{"compound": "PS9Se2Ta2W4", "space_group": "P1", "system": "intermediate pair", "method": "HSE06+D3(BJ)", "electronic DOS in a window of about ±0.4 eV centered on the Fermi energy [states/eV per atom]": 0.286}
{"compound": "B2Pd13", "space_group": "P-1", "system": "Ga-for-B substitution, site fraction 1/4", "method": "r²SCAN", "electronic DOS in a window of about ±0.4 eV centered on the Fermi energy [states/eV per atom]": 0.992}
{"compound": "CCoRh2Sc", "space_group": "P4/mmm", "system": "Ir-for-Rh substitution, site fraction 1/12", "method": "vdW-DF3-opt2", "electronic DOS in a window of about ±0.4 eV centered on the Fermi energy [states/eV per atom]": 0.417}
{"compound": "IrO2", "space_group": "P4_2/mnm", "system": "Sc-for-Ir substitution, site fraction 1/8", "method": "WC", "electronic DOS in a window of about ±0.4 eV centered on the Fermi energy [states/eV per atom]": 0.472}
{"compound": "O8Ti3W", "space_group": "Pmm2", "system": "neutral O vacancy (site 1 of 6), 24-atom simulation cell", "method": "r²SCAN+rVV10", "electronic DOS in a window of about ±0.4 eV centered on the Fermi energy [states/eV per atom]": 0.030, "net magnetic moment of the simulation cell (spin only) [μ_B]": 0.000, "highest spin moment of any atom [μ_B]": 0.000}
{"compound": "CsO6Te2", "space_group": "Fd-3m", "system": "neutral N in an interstitial position, 36-atom simulation cell", "method": "rMS-RPBEl", "electronic DOS in a window of about ±0.4 eV centered on the Fermi energy [states/eV per atom]": 0.076}
{"compound": "FeNi12Pt3", "space_group": "I4/mmm", "system": "neutral Ni vacancy (next to 2 Fe, 8 Ni and 2 Pt), 32-atom simulation cell", "method": "GGA-PBEsol", "electronic DOS in a window of about ±0.4 eV centered on the Fermi energy [states/eV per atom]": 1.358, "spin polarization near the Fermi level [%]": -46.73, "net magnetic moment of the simulation cell (spin only) [μ_B]": 22.49, "highest spin moment of any atom [μ_B]": 2.978}
{"compound": "In3Sc12Ti", "space_group": "P4/mmm", "system": "Mg-for-In substitution (site 1 of 2), site fraction 1/6", "method": "r²SCAN", "electronic DOS in a window of about ±0.4 eV centered on the Fermi energy [states/eV per atom]": 1.334}